GGA-PBE run on CoNa5SO2 (space group P4/mmm, No. 123), neutral Na self-interstitial (Na(i)), supercell of 36 atoms finished: maximum host-atom displacement Δr_max = 0.150 Å
r²SCAN run on scandium gallium nitride (Sc5GaN6) (space group P-3m1, No. 164), neutral interstitial F (F(i)), supercell of 48 atoms finished: maximum host-atom displacement Δr_max = 2.148 Å